[r2SCAN meta-GGA] ZrTi2C3 (zirconium titanium carbide) (I4/mmm): formation energy = -0.97 eV/atom
[DFT (PBEsol)] TiWAlC (titanium tungsten aluminum carbide) (P-6m2) (remark: doubtful: the k-mesh, or the interpolation on it, may be too coarse): EPC constant λ = 0.478
[DFT (PBEsol)] diamond (C): orientation-averaged phonon thermal conductivity at room temperature = 2359 W m-1 K-1, average lattice thermal conductivity of the isotopically pure crystal at room temperature = 3265 W m-1 K-1 [experiment: thermal conductivity 2000 W/(m K) (diamond)]
[DFT (PBEsol)] VMoC (vanadium molybdenum carbide) (I-4m2): bulk resistivity at room temperature = 43.9 μΩ cm
[DFT (PBEsol)] Zr-Ag compound Zr2Ag (I4/mmm): bulk resistivity at room temperature = 27.0 μΩ cm
[DFT-LDA] TaTiC2 (tantalum titanium carbide) (P4/mmm): K0 = 325 GPa
[DFT (PBE)] Li4HCl3 (Pm-3m): average high-frequency dielectric constant = 3.107, direction-averaged n(0) = 1.762, optical anisotropy Δn (ne − no) = 0.000
[DFT (PBEsol)] BaAlGe (barium aluminum germanide) (I41md): V/N = 27.1 Å3/atom